DFT results

Sc23GdTe12Se24 in Pmm2 was studied in HSE06, where its computed bandgap equals 1.34 eV.

Within HSE06, MgLi4Ge2TeSe6 in Cc is found to have a computed bandgap of 2.76 eV.